DFT results

formula; system; theory; remark; result
initially clean Al(100) after adsorption of 18.9 F atoms per nm²; surface area of 1.27 nm² per cell; r²SCAN+rVV10; a rebuilt layer, which a real surface needn't reach; broken backbonds per supercell 42
reaction Sc(Me-amd)2* → Sc(CH3NC(CH3)NCH2)(Me-amd)* + H* on Al/Sc-terminated Al3Sc(111); Me-amd: N,N'-dimethylacetamidinate; harmonic transition-state theory on rev-vdW-DF2; this method missed its lab check on barriers; "base-10 logarithm of the forward reaction rate constant in s⁻¹ at 200 °C 5.0; base-10 logarithm of the forward reaction rate constant in s⁻¹ at 300 °C 6.4; base-10 logarithm of the forward reaction rate constant in s⁻¹ at 400 °C 7.4; log10(k_rev/s⁻¹) at 300 °C, per site at unit coverages 5.7"
α-cristobalite SiO₂(101) surface with 4.9 single silanols/nm²; "etch step (*O)3GeF + HCl(g) → (*O)2GeClF + *OH (HCl breaking the Ge-O back bond; Ge in place of the reacting Si atom), simulation cell of 1.63 nm²"; HSE06-D3(BJ)//r²SCAN+rVV10 with a CCSD(T) cluster correction; not checked against measurements; "reactant adsorption energy (negative if bound) -0.28 eV; reaction energy from separated reactants to product 0.17 eV"
gas-phase dissociative ionization e⁻ + Mo(NtBu)2(OH) → Mo(NtBu)(OH) + NtBu⁺ (rearranged) + 2 e⁻; -; B2GP-PLYP-D3(BJ)//ωB97X-D3(BJ); not checked against measurements; 0 K thermochemical limit for the reaction 10.87 eV
La/F co-substituted anatase TiO₂ with 1 La on the Ti sublattice and 1 F on the O sublattice per 8 f.u.; stress-free P1 structure, lowest-energy arrangement identified, parent anatase axes, a ≤ b; PBEsol; "not checked against measurements; functionals give different space groups; the cell is polar, so this may be a frozen ferroelectric's response; includes local shifts around the defects"; ionic polarisation (point-charge model, formal valences) 6.9 μC/cm2
bare Ru(0001); "reaction MoO2Cl2 → MoO2Cl2* (between the inhibitors) at a full inhibitor layer of trimethoxy(propyl)silane (bound by Si(nPr)(OMe)3 → SiC6H15O3* + ½ H2; 1.9 per nm²), 1.57 nm² cell"; rev-vdW-DF2//r²SCAN+rVV10; "not checked against measurements; the adsorbed precursor is ionized, so this holds only at about one per cell; the inhibitors move aside, over an unknown barrier; the top may be a constrained point on the way into the layer"; barrier height measured from the adsorbed state 0.67 eV
dissociative electron ionisation of an isolated SnBr₂I molecule giving neutral SnBrI, Br⁺ and 2 outgoing electrons; -; ωB97M-V//ωB97X-D3(BJ); not checked against measurements; 0 K thermochemical limit for the reaction 13.18 eV
amorphous InGaZnO4 with 6.9 OH per nm²; "reaction Ru(tmm)(CO)3 → Ru(tmm)(CO)2* + CO (Ru(tmm)(CO)3 = tricarbonyl(trimethylenemethane)ruthenium) at a full inhibitor layer of (dimethylamino)trimethylsilane (bound by SiMe3(NMe2) + H* → SiC3H9* + C2H7N; 3.4 per nm²), less one molecule per cell,, 1.16 nm² cell, gas at 10 Pa"; transition-state theory on HSE06-D3(BJ)//r²SCAN+rVV10; "not checked against measurements; from a constrained structure, not a true saddle; one patch of a glass that a learned potential made; the slab has a lower form; with estimated vibrations"; "Arrhenius Ea of the reaction from the adsorbed state at 250 °C 2.47 eV; log10(k/s⁻¹) from the adsorbed state at 250 °C -10.7; lg(k_rev/s⁻¹), T = 250 °C 9.9; decadic logarithm of the reaction probability per incident molecule at 250 °C -23.5"
Gd-doped wurtzite GaN with Gd on 16.7% of cation sites; (0001) film, biaxial strain ε = +2%, one Ga₄₀Gd₈N₄₈ quasirandom cell, no domain walls; PBEsol; the same calculation in r2SCAN+rVV10 missed its lab check; clamped-film piezoelectric coefficient d33,f along the film normal 6.56 pm/V
single-atom S adsorbate on free-standing puckered SnS monolayer; -; r²SCAN+rVV10; -; favoured charge state q for EF in the middle of the gap 0.00 e
the transition state of the gas-phase silylation AlH(CH3)2 + Si2Cl6 → Al(SiCl3)(CH3)2 + SiHCl3; singlet path; ωB97X-D3(BJ); -; "forming Si–H bond length 1.53 Å; Mayer bond order (MBO) of the Si–H bond being formed 0.66"
lanthanum-doped wurtzite AlN (16.7% of cation sites) with dopants only in alternate basal planes; relaxed lattice, Al₄₀La₈N₄₈ simulation cell, single ferroelectric domain; PBEsol; not checked against measurements; "e33 piezoelectric coefficient 1.25 C/m²; e31 piezoelectric coefficient -0.52 C/m²; e15 piezoelectric coefficient -0.57 C/m²; effective e31 of a clamped film -0.94 C/m²"